First-principles data

- aminated monoclinic HfO2(001) with 3.8 bridging NH2 and 3.8 bridging OH per nm², recoil ejection of O from the surface, single trajectory, O bonded to 3 Hf atoms of the slab and 2.63 Å lower than the highest atom, given 12.42 eV of kinetic energy along the outward normal, 1.06 nm² supercell, T = 0 K: r²SCAN molecular dynamics increase in potential energy at t = 42.02 fs 9.26 eV, increase in potential energy at t = 51.02 fs 9.67 eV, increase in potential energy at t = 63.02 fs 10.11 eV, increase in potential energy at t = 75.02 fs 10.34 eV
- Al-for-Si substitution at the coherent TiSi2(C54)(001)/O-terminated SiO2(α-quartz)(0001) interface, one solute in every 0.59 nm², 1:1 surface cells coincident, 0.1° twist, SiO2 lattice strained by -2.9% and -3.4%, axes ordered from a (shortest) to c (longest): r²SCAN (remark: not checked against measurements; an idealized interface, with no sites tried inside the SiO2; the solute relaxes over 1 Å off that site) solute segregation energy to the energetically preferred site from a substitutional site in bulk TiSi2 (negative if bound) -1.67 eV